Formula & System & Functional & Remark & Result \\
\hline
amorphous phase of In-Ga-Zn-O with 5:1:3 cation stoichiometry & H atom (neighbours Ga at 1.68 Å (which has 3 O), In at 2.13 Å (5 O); nearest O at 2.74 and 2.75 Å) at an O vacancy holding one H (charge 0; as H on metal; the missing O was bonded to 2 In, 1 Ga and 1 Zn; nearest metals Ga at 2.0 Å, In at 2.1 Å, In at 2.2 Å, Zn at 2.4 Å and In at 3.4 Å) & r²SCAN & not checked against measurements; a learned potential made the glass; this form is never the stable one in HSE06 & isotropic hyperfine coupling a$_{iso}$(¹H) 86.3 MHz; ¹H hyperfine coupling tensor principal component (smallest in magnitude) 80.6 MHz; principal ¹H hyperfine coupling constant of intermediate magnitude 82.7 MHz; ¹H hyperfine coupling tensor principal component (largest in magnitude) 95.6 MHz \\
amorphous phase of In-Ga-Zn-O with 1:3:6 cation stoichiometry & H atom (neighbours Ga at 1.69 Å (which has 3 O), Zn at 1.73 Å (2 O); nearest O at 2.72 and 2.74 Å) at an O vacancy holding one H (charge 0; as H on metal; the missing O was bonded to 1 Ga and 3 Zn; nearest metals Zn at 1.8 Å, Ga at 1.9 Å, Zn at 2.2 Å, Zn at 2.7 Å and Zn at 3.5 Å) & LAK on r²SCAN geometries & not checked against measurements; a learned potential made the glass; it may ionize in a larger cell; this form is never the stable one in HSE06 & isotropic hyperfine coupling a$_{iso}$(¹H) 53.8 MHz; ¹H hyperfine coupling tensor principal component (smallest in magnitude) 46.4 MHz; principal ¹H hyperfine coupling constant of intermediate magnitude 47.1 MHz; ¹H hyperfine coupling tensor principal component (largest in magnitude) 67.7 MHz \\
amorphous In-Ga mixed oxide with a molar In-to-Ga ratio of 1:5 & H atom (neighbours Ga at 2.06 Å (which has 4 O); nearest O at 2.21 and 2.46 Å; H at 2.20 Å) with the most spin in its sphere at an O vacancy holding two H (charge +1; as two H on metals; the missing O was bonded to 1 In and 3 Ga; nearest metals Ga at 2.1 Å, Ga at 2.3 Å, In at 2.3 Å, Ga at 2.9 Å and In at 3.6 Å) & LAK on r²SCAN geometries & a learned potential made the glass; the structure isn't a minimum in HSE06; this form is never the stable one in HSE06 & isotropic hyperfine coupling a$_{iso}$(¹H) 1201 MHz; ¹H hyperfine coupling tensor principal component (smallest in magnitude) 1193 MHz; principal ¹H hyperfine coupling constant of intermediate magnitude 1199 MHz; ¹H hyperfine coupling tensor principal component (largest in magnitude) 1210 MHz \\
amorphous phase of In-Ga-Zn-O with 5:1:6 cation stoichiometry & H atom (neighbours Ga at 1.58 Å (which has 3 O); nearest O at 2.71 and 2.82 Å) at an O vacancy holding two H (charge +1; as one H on metal and a hydroxyl; the missing O was bonded to 2 In and 1 Ga; nearest metals Ga at 1.9 Å, In at 2.4 Å, In at 2.5 Å, Zn at 3.2 Å and Zn at 3.7 Å) & HSE06 on r²SCAN geometries & not checked against measurements; a learned potential made the glass; this form is never the stable one in HSE06 & isotropic hyperfine coupling a$_{iso}$(¹H) 31.5 MHz; ¹H hyperfine coupling tensor principal component (smallest in magnitude) 25.8 MHz; principal ¹H hyperfine coupling constant of intermediate magnitude 26.9 MHz; ¹H hyperfine coupling tensor principal component (largest in magnitude) 41.8 MHz \\
amorphous In-Ga-Zn oxide (In:Ga:Zn = 2:3:1) & H that isn't a hydroxyl's at an O vacancy holding one H (charge 0; with one electron trapped on metals) & r²SCAN & not checked against measurements; a learned potential made the glass; such forms are almost never the stable ones; some sites may ionize in a larger cell & isotropic part of the hydrogen-1 hyperfine tensor averaged over 8 sites 90 MHz; lowest isotropic hyperfine constant of ¹H across 8 sites 5 MHz; maximum isotropic ¹H hyperfine coupling constant over 8 sites 297 MHz; spread (1 s.d.) of the isotropic hyperfine constant a$_{iso}$ of ¹H among 8 sites 106 MHz \\
amorphous phase of In-Ga-Zn-O with 1:3:2 cation stoichiometry & H atom (neighbours Zn at 1.65 Å (which has 3 O), Zn at 1.82 Å (4 O), In at 2.43 Å (5 O); nearest O at 2.50 and 2.65 Å) at an O vacancy holding one H (charge 0; as H on metal; the missing O was bonded to 1 In, 1 Ga and 1 Zn; nearest metals Zn at 1.8 Å, Ga at 1.8 Å, In at 2.5 Å, Ga at 3.1 Å and Zn at 3.2 Å) & LAK on r²SCAN geometries & not checked against measurements; a learned potential made the glass; this form is never the stable one in HSE06 & isotropic hyperfine coupling a$_{iso}$(¹H) 113 MHz; ¹H hyperfine coupling tensor principal component (smallest in magnitude) 109 MHz; principal ¹H hyperfine coupling constant of intermediate magnitude 110 MHz; ¹H hyperfine coupling tensor principal component (largest in magnitude) 120 MHz \\
amorphous Ga$_{2}$O$_{3}$ (a-Ga$_{2}$O$_{3}$) & H atom (neighbours Ga at 1.61 Å (which has 3 O), Ga at 2.16 Å (3 O); nearest O at 2.60 and 2.69 Å) at an O vacancy holding one H (charge 0; as H on metal; the missing O was bonded to 3 Ga; nearest metals Ga at 1.8 Å, Ga at 1.9 Å, Ga at 2.1 Å, Ga at 3.1 Å and Ga at 3.3 Å) & HSE06 on r²SCAN geometries & not checked against measurements; a learned potential made the glass; this form is never the stable one in HSE06 & isotropic hyperfine coupling a$_{iso}$(¹H) 97 MHz; ¹H hyperfine coupling tensor principal component (smallest in magnitude) 85.0 MHz; principal ¹H hyperfine coupling constant of intermediate magnitude 86.0 MHz; ¹H hyperfine coupling tensor principal component (largest in magnitude) 121 MHz \\
amorphous In-Ga mixed oxide with a molar In-to-Ga ratio of 1:2 & H that isn't a hydroxyl's at an O vacancy holding one H (charge 0; with one electron trapped on metals) & HSE06 on r²SCAN geometries & not checked against measurements; a learned potential made the glass; such forms are almost never the stable ones; some sites may ionize in a larger cell & isotropic part of the hydrogen-1 hyperfine tensor averaged over 7 sites 69 MHz; lowest isotropic hyperfine constant of ¹H across 7 sites 7 MHz; maximum isotropic ¹H hyperfine coupling constant over 7 sites 162 MHz; spread (1 s.d.) of the isotropic hyperfine constant a$_{iso}$ of ¹H among 7 sites 62 MHz \\
amorphous phase of In-Ga-Zn-O with 4:2:3 cation stoichiometry & H atom (neighbours Zn at 1.75 Å (which has 3 O), In at 1.96 Å (3 O); nearest O at 2.61 and 2.67 Å) at an O vacancy holding one H (charge 0; as H on metal; the missing O was bonded to 2 In and 1 Zn; nearest metals In at 1.8 Å, Zn at 2.0 Å, In at 2.2 Å, In at 3.5 Å and Ga at 3.5 Å) & HSE06 on r²SCAN geometries & not checked against measurements; a learned potential made the glass; it may ionize in a larger cell; this form is never the stable one in HSE06 & isotropic hyperfine coupling a$_{iso}$(¹H) 370 MHz; ¹H hyperfine coupling tensor principal component (smallest in magnitude) 366 MHz; principal ¹H hyperfine coupling constant of intermediate magnitude 367 MHz; ¹H hyperfine coupling tensor principal component (largest in magnitude) 375 MHz \\
a-InGaZnO$_{4}$ cooled at a rate of 3 × 10¹² K/s & H atom (neighbours Zn at 1.70 Å (which has 4 O), Zn at 1.83 Å (5 O); nearest O at 2.48 and 2.57 Å) at interstitial H (charge 0; as H on metal; nearest metals Zn at 1.7 Å, Zn at 1.8 Å, Ga at 2.9 Å, Zn at 3.4 Å and Zn at 3.5 Å) & LAK on r²SCAN geometries & a learned potential made the glass; this form is never the stable one in HSE06 & isotropic hyperfine coupling a$_{iso}$(¹H) 659 MHz; ¹H hyperfine coupling tensor principal component (smallest in magnitude) 657 MHz; principal ¹H hyperfine coupling constant of intermediate magnitude 658 MHz; ¹H hyperfine coupling tensor principal component (largest in magnitude) 660 MHz \\
amorphous In-Ga-Zn oxide (In:Ga:Zn = 3:2:1) & H atom (neighbours Ga at 1.66 Å (which has 3 O), In at 2.40 Å (4 O); nearest O at 2.79 and 2.80 Å) at an O vacancy holding one H (charge 0; as H on metal; the missing O was bonded to 2 In, 1 Ga and 1 Zn; nearest metals Ga at 1.9 Å, In at 2.4 Å, Zn at 2.5 Å, In at 2.6 Å and In at 3.6 Å) & LAK on r²SCAN geometries & not checked against measurements; a learned potential made the glass; it may ionize in a larger cell; this form is never the stable one in HSE06 & isotropic hyperfine coupling a$_{iso}$(¹H) 121 MHz; ¹H hyperfine coupling tensor principal component (smallest in magnitude) 118 MHz; principal ¹H hyperfine coupling constant of intermediate magnitude 119 MHz; ¹H hyperfine coupling tensor principal component (largest in magnitude) 127 MHz \\
amorphous Ga-Zn mixed oxide with a molar Ga-to-Zn ratio of 1:1 & H atom (neighbours Zn at 1.63 Å (which has 2 O), Zn at 1.64 Å (3 O); nearest O at 2.76 and 2.82 Å) at an O vacancy holding one H (charge 0; as H on metal; the missing O was bonded to 1 Ga and 3 Zn; nearest metals Zn at 1.7 Å, Zn at 2.0 Å, Ga at 2.2 Å, Zn at 2.7 Å and Ga at 3.3 Å) & r²SCAN & not checked against measurements; a learned potential made the glass; this form is never the stable one in HSE06 & isotropic hyperfine coupling a$_{iso}$(¹H) 114 MHz; ¹H hyperfine coupling tensor principal component (smallest in magnitude) 112 MHz; principal ¹H hyperfine coupling constant of intermediate magnitude 113 MHz; ¹H hyperfine coupling tensor principal component (largest in magnitude) 118 MHz \\
amorphous Ga-Zn mixed oxide with a molar Ga-to-Zn ratio of 1:5 & H atom (neighbours Zn at 1.58 Å (which has 2 O), Ga at 1.85 Å (4 O); nearest O at 2.48 and 2.56 Å) at an O vacancy holding one H (charge 0; as H on metal; the missing O was bonded to 1 Ga and 3 Zn; nearest metals Ga at 1.7 Å, Zn at 2.1 Å, Zn at 2.1 Å, Zn at 2.5 Å and Ga at 3.2 Å) & HSE06 on r²SCAN geometries & not checked against measurements; a learned potential made the glass; this form is never the stable one in HSE06 & isotropic hyperfine coupling a$_{iso}$(¹H) 39.1 MHz; ¹H hyperfine coupling tensor principal component (smallest in magnitude) 36.8 MHz; principal ¹H hyperfine coupling constant of intermediate magnitude 38.3 MHz; ¹H hyperfine coupling tensor principal component (largest in magnitude) 42.3 MHz \\
amorphous Ga-Zn mixed oxide with a molar Ga-to-Zn ratio of 1:2 & H atom (neighbours Zn at 1.62 Å (which has 3 O), Zn at 1.89 Å (3 O), Zn at 2.24 Å (4 O); nearest O at 2.62 and 2.66 Å) at an O vacancy holding one H (charge 0; as H on metal; the missing O was bonded to 1 Ga and 3 Zn; nearest metals Zn at 1.7 Å, Zn at 1.9 Å, Zn at 2.3 Å, Ga at 2.7 Å and Zn at 3.3 Å) & LAK on r²SCAN geometries & not checked against measurements; a learned potential made the glass; this form is never the stable one in HSE06 & isotropic hyperfine coupling a$_{iso}$(¹H) 22.1 MHz; ¹H hyperfine coupling tensor principal component (smallest in magnitude) 20.2 MHz; principal ¹H hyperfine coupling constant of intermediate magnitude 20.9 MHz; ¹H hyperfine coupling tensor principal component (largest in magnitude) 25.1 MHz \\
amorphous phase of In-Ga-Zn-O with 1:2:1 cation stoichiometry & H atom (neighbours Zn at 1.72 Å (which has 4 O); nearest O at 2.29 and 2.31 Å) with the most spin in its sphere at interstitial H (charge 0; as H on metal; nearest metals Zn at 1.7 Å, Ga at 2.3 Å, Ga at 2.6 Å, Ga at 2.9 Å and Ga at 3.0 Å) & HSE06 on r²SCAN geometries & a learned potential made the glass; this form is never the stable one in HSE06 & isotropic hyperfine coupling a$_{iso}$(¹H) 1081 MHz; ¹H hyperfine coupling tensor principal component (smallest in magnitude) 1079 MHz; principal ¹H hyperfine coupling constant of intermediate magnitude 1080 MHz; ¹H hyperfine coupling tensor principal component (largest in magnitude) 1083 MHz \\
amorphous Ga-Zn mixed oxide with a molar Ga-to-Zn ratio of 2:1 & H atom (neighbours Ga at 1.63 Å (which has 4 O), Zn at 1.66 Å (3 O); nearest O at 2.55 and 2.62 Å) at an O vacancy holding one H (charge 0; as H on metal; the missing O was bonded to 2 Ga and 1 Zn; nearest metals Zn at 1.8 Å, Ga at 1.8 Å, Ga at 2.4 Å, Ga at 3.0 Å and Ga at 3.3 Å) & r²SCAN & not checked against measurements; a learned potential made the glass; this form is never the stable one in HSE06 & isotropic hyperfine coupling a$_{iso}$(¹H) 5.3 MHz; ¹H hyperfine coupling tensor principal component (smallest in magnitude) 4.0 MHz; principal ¹H hyperfine coupling constant of intermediate magnitude 4.6 MHz; ¹H hyperfine coupling tensor principal component (largest in magnitude) 7.3 MHz \\
amorphous phase of In-Ga-Zn-O with 2:1:2 cation stoichiometry & H atom (neighbours Zn at 1.74 Å (which has 4 O), Zn at 1.95 Å (4 O); nearest O at 2.37 and 2.44 Å) with the most spin in its sphere at interstitial H (charge 0; as H on metal; nearest metals Zn at 1.7 Å, Zn at 2.0 Å, In at 3.1 Å, Ga at 3.1 Å and Zn at 3.3 Å) & HSE06 on r²SCAN geometries & a learned potential made the glass; the structure isn't a minimum in HSE06; this form is never the stable one in HSE06 & isotropic hyperfine coupling a$_{iso}$(¹H) 842 MHz; ¹H hyperfine coupling tensor principal component (smallest in magnitude) 840 MHz; principal ¹H hyperfine coupling constant of intermediate magnitude 841 MHz; ¹H hyperfine coupling tensor principal component (largest in magnitude) 844 MHz \\
amorphous phase of In-Ga-Zn-O with 1:4:1 cation stoichiometry & H atom (neighbours Ga at 1.57 Å (which has 3 O), Zn at 1.66 Å (4 O); nearest O at 2.24 and 2.65 Å) at an O vacancy holding one H (charge 0; as H on metal; the missing O was bonded to 1 In, 2 Ga and 1 Zn; nearest metals Ga at 1.8 Å, Zn at 2.1 Å, In at 2.3 Å, Ga at 2.5 Å and Ga at 3.5 Å) & HSE06 on r²SCAN geometries & not checked against measurements; a learned potential made the glass; it may ionize in a larger cell; this form is never the stable one in HSE06 & isotropic hyperfine coupling a$_{iso}$(¹H) 8 MHz; ¹H hyperfine coupling tensor principal component (smallest in magnitude) 6.4 MHz; principal ¹H hyperfine coupling constant of intermediate magnitude 6.5 MHz; ¹H hyperfine coupling tensor principal component (largest in magnitude) 11.0 MHz \\
amorphous phase of In-Ga-Zn-O with 3:1:2 cation stoichiometry & H atom (neighbours Zn at 1.69 Å (which has 3 O), Zn at 1.96 Å (4 O); nearest O at 2.34 and 2.52 Å) with the most spin in its sphere at an O vacancy holding two H (charge +1; as two H on metals; the missing O was bonded to 2 In, 1 Ga and 1 Zn; nearest metals In at 2.1 Å, In at 2.1 Å, Ga at 2.3 Å, Zn at 2.8 Å and Ga at 3.3 Å) & HSE06 on r²SCAN geometries & a learned potential made the glass; this form is never the stable one in HSE06 & isotropic hyperfine coupling a$_{iso}$(¹H) 919 MHz; ¹H hyperfine coupling tensor principal component (smallest in magnitude) 917 MHz; principal ¹H hyperfine coupling constant of intermediate magnitude 918 MHz; ¹H hyperfine coupling tensor principal component (largest in magnitude) 920 MHz \\
amorphous Ga-Zn mixed oxide with a molar Ga-to-Zn ratio of 5:1 & H atom (neighbours Ga at 1.58 Å (which has 3 O), Ga at 1.77 Å (4 O); nearest O at 2.30 and 2.46 Å) at an O vacancy holding two H (charge +1; as unbonded H and H on metal; the missing O was bonded to 3 Ga; nearest metals Ga at 1.7 Å, Ga at 2.1 Å, Ga at 2.5 Å, Ga at 3.0 Å and Ga at 3.4 Å) & LAK on r²SCAN geometries & a learned potential made the glass; this form is never the stable one in HSE06 & isotropic hyperfine coupling a$_{iso}$(¹H) 4.3 MHz; ¹H hyperfine coupling tensor principal component (smallest in magnitude) 2.3 MHz; principal ¹H hyperfine coupling constant of intermediate magnitude 2.5 MHz; ¹H hyperfine coupling tensor principal component (largest in magnitude) 8.0 MHz \\
amorphous phase of In-Ga-Zn-O with 2:1:3 cation stoichiometry & H atom (neighbours Zn at 1.69 Å (which has 4 O), Zn at 1.70 Å (3 O); nearest O at 2.51 and 2.64 Å) at interstitial H (charge 0; as H on metal; nearest metals Zn at 1.7 Å, Zn at 1.7 Å, Zn at 2.6 Å, Zn at 2.8 Å and Zn at 3.1 Å) & r²SCAN & a learned potential made the glass; this form is never the stable one in HSE06 & isotropic hyperfine coupling a$_{iso}$(¹H) 357 MHz; ¹H hyperfine coupling tensor principal component (smallest in magnitude) 356 MHz; principal ¹H hyperfine coupling constant of intermediate magnitude 357 MHz; ¹H hyperfine coupling tensor principal component (largest in magnitude) 358 MHz \\
amorphous In-Ga mixed oxide with a molar In-to-Ga ratio of 2:1 & H atom (neighbours In at 1.88 Å (which has 5 O), In at 1.93 Å (5 O); nearest O at 2.80 and 2.83 Å) at an O vacancy holding one H (charge 0; as H on metal; the missing O was bonded to 2 In and 1 Ga; nearest metals In at 1.9 Å, In at 2.0 Å, Ga at 2.7 Å, In at 3.4 Å and In at 3.6 Å) & r²SCAN & not checked against measurements; a learned potential made the glass; it may ionize in a larger cell; this form is never the stable one in HSE06 & isotropic hyperfine coupling a$_{iso}$(¹H) 25 MHz; ¹H hyperfine coupling tensor principal component (smallest in magnitude) 22.6 MHz; principal ¹H hyperfine coupling constant of intermediate magnitude 22.9 MHz; ¹H hyperfine coupling tensor principal component (largest in magnitude) 29.6 MHz \\
amorphous phase of In-Ga-Zn-O with 1:1:2 cation stoichiometry & H atom (neighbours Zn at 1.80 Å (which has 3 O), Zn at 1.83 Å (4 O); nearest O at 2.32 and 2.42 Å) with the most spin in its sphere at interstitial H (charge 0; as H on metal; nearest metals Zn at 1.8 Å, Zn at 1.8 Å, Ga at 2.5 Å, Zn at 2.9 Å and Zn at 3.0 Å) & LAK on r²SCAN geometries & a learned potential made the glass; the structure isn't a minimum in HSE06; this form is never the stable one in HSE06 & isotropic hyperfine coupling a$_{iso}$(¹H) 755 MHz; ¹H hyperfine coupling tensor principal component (smallest in magnitude) 753 MHz; principal ¹H hyperfine coupling constant of intermediate magnitude 754 MHz; ¹H hyperfine coupling tensor principal component (largest in magnitude) 758 MHz \\
amorphous In-Ga oxide (In:Ga = 3:1) & H atom (neighbours Ga at 1.66 Å (which has 3 O), In at 1.96 Å (5 O); nearest O at 2.71 and 2.72 Å) at an O vacancy holding one H (charge 0; as H on metal; the missing O was bonded to 2 In and 2 Ga; nearest metals Ga at 2.0 Å, In at 2.3 Å, Ga at 2.4 Å, In at 2.4 Å and Ga at 3.4 Å) & LAK on r²SCAN geometries & not checked against measurements; a learned potential made the glass; it may ionize in a larger cell; this form is never the stable one in HSE06 & isotropic hyperfine coupling a$_{iso}$(¹H) 1.7 MHz; ¹H hyperfine coupling tensor principal component (smallest in magnitude) 1.0 MHz; principal ¹H hyperfine coupling constant of intermediate magnitude 1.2 MHz; ¹H hyperfine coupling tensor principal component (largest in magnitude) 3.0 MHz \\